Calculated properties

Formula, Symmetry, Method, Bulk modulus B [GPa]
PtSe, "P4_2/m, No. 84", DFT (r2SCAN), 132
Ag6AlF12, "R-3, No. 148", DFT (r2SCAN), 67
Zr3AuC, "Cmcm, No. 63", DFT (r2SCAN), 149
SrRhAuGa2, "P4/nmm, No. 129", DFT (r2SCAN), 86
LaRhSbO6, "P312, No. 149", DFT (r2SCAN), 145
CaPt4In, "F-43m, No. 216", DFT (r2SCAN), 158
CaRhPdSn, "F-43m, No. 216", DFT (r2SCAN), 112
Ni7GaP2, I4/mmm, DFT (r2SCAN), 204
Zr2Pt9In, P4/mmm, DFT (r2SCAN), 231
NaSr3RhO6, "R-3c, No. 167", DFT (r2SCAN), 103
Ta5VRh2, "P-4m2, No. 115", DFT (r2SCAN), 236
CaIrZnGe2, I-4m2, DFT (r2SCAN), 98